DFT results

When the XeF3(010) (P2_1/c)/Al2O3(100) (C2/m) interface is calculated with r²SCAN+rVV10 with HSE06 band edges, the valence offset (film less substrate) is -1.59 eV and the conduction offset (film less substrate) is -3.99 eV.